{"formula": "TiN (titanium nitride)", "sg": "Fm-3m", "case": "ordered O-for-N substitution (1 per 8 N sites), neutral Ti8N7O cell of symmetry Fm-3m, in tension along [100], other stresses relaxed", "xc": "r²SCAN", "shortest Ti-O distance (among the unstrained crystal's neighbours, at the highest stress) [Å]": 2.13, "longest Ti-O distance (among the unstrained crystal's neighbours, at the highest stress) [Å]": 2.67, "shortest Ti-N distance (among the unstrained crystal's neighbours, at the highest stress) [Å]": 2.03, "longest Ti-N distance (among the unstrained crystal's neighbours, at the highest stress) [Å]": 2.39}
{"formula": "TiO2 (titanium dioxide)", "sg": "P42/mnm", "case": "rutile-type, tension parallel to [100] (other stress components fully relaxed)", "xc": "r²SCAN", "remark": "past the first instability in r2SCAN", "shortest Ti-O distance (among the unstrained crystal's neighbours, at the highest stress) [Å]": 1.92, "longest Ti-O distance (among the unstrained crystal's neighbours, at the highest stress) [Å]": 2.33}